HfZrPtS6 (P3m1), P substituting for S (site 5 of 6), 1 in 24 / r²SCAN+rVV10 / total magnetization of the cell: 1 μB / max. atomic spin moment ms: 0.272 μB
CoAg2Al2 (No. 107), Cd on the Al site (12-fold site), substituted fraction x = 1/10 / TM (remark: doubtful) / total magnetization of the cell: 3.548 μB
Hf4S2Se5Te (No. 6), Br on the Se site (site 5 of 5), substituted fraction x = 1/10 / HSE06+D3(BJ) (remark: doubtful) / total magnetization of the cell: 0.000 μB / max. atomic spin moment ms: 0.000 μB
Ga6PAs2Sb3 (No. 8), neutral vacant Ga site (next to 2 As and 2 Sb), simulation box of 36 atoms / r²SCAN50 / total magnetization of the cell: 1 μB / max. atomic spin moment ms: 0.243 μB
In6Al2P5As3 (No. 1), neutral vacant In site (site 2 of 6), simulation box of 32 atoms / AM05 (remark: doubtful: the moment doesn't fit the electron count, so bands are partly filled on this k-mesh) / total magnetization of the cell: 1.113 μB / max. atomic spin moment ms: 0.144 μB
Ca2Nb2O7 (Fd-3m), Pt substituting for Nb, 1 in 8 / PBEsol / total magnetization of the cell: 1 μB / max. atomic spin moment ms: 0.156 μB
Ca2AlGeAs (No. 2), Pb on the As site, substituted fraction x = 1/6 / AM05 (remark: doubtful: the moment doesn't fit the electron count, so bands are partly filled on this k-mesh) / total magnetization of the cell: 0.656 μB / max. atomic spin moment ms: 0.219 μB
Zr3GeO8 (No. 121), Li on the Zr site (8-fold site), substituted fraction x = 1/6 / PBEsol / total magnetization of the cell: 3 μB / max. atomic spin moment ms: 0.382 μB
Ga2Te5 (No. 87), Sc on the Te site (3-fold site), substituted fraction x = 1/20 / HLE16 / total magnetization of the cell: 1 μB / max. atomic spin moment ms: 0.366 μB
Ta4Co5Sb5 (No. 82), Fe on the Co site (7-fold site), substituted fraction x = 1/10 / PBEsol / total magnetization of the cell: 1 μB / max. atomic spin moment ms: 0.809 μB
CdI2-type SnSe2, P on the Sn site, substituted fraction x = 1/9 / rVV10 (remark: doubtful) / total magnetization of the cell: 0.459 μB / max. atomic spin moment ms: 0.055 μB
La2OSeF2 (No. 166), As on the Se site, substituted fraction x = 1/6 / DD-PBE0 / total magnetization of the cell: 1 μB
Cu2B2SSe3 (No. 5), As on the S site, substituted fraction x = 1/4 / LDA (remark: doubtful: the moment doesn't fit the electron count, so bands are partly filled on this k-mesh) / total magnetization of the cell: 0.712 μB / max. atomic spin moment ms: 0.226 μB
Al2TaNbO8 (No. 8), N on the O site (site 8 of 8), x_N = 4.17% / r2SCAN / total magnetization of the cell: 1 μB / max. atomic spin moment ms: 0.586 μB
NaCr3O8 (C2/m), N substituting for O (site 3 of 3), 1 in 24 / r2SCAN / total magnetization of the cell: 8 μB / max. atomic spin moment ms: 2.369 μB
InGaZnO4 (No. 160), Er on the In site, substituted fraction x = 1/4 / LDA+U+SOC (remark: doubtful) / total magnetization of the cell: 2.85 μB / max. atomic spin moment ms: 2.813 μB / max. abs. orbital moment on a single atom: 4.802 μB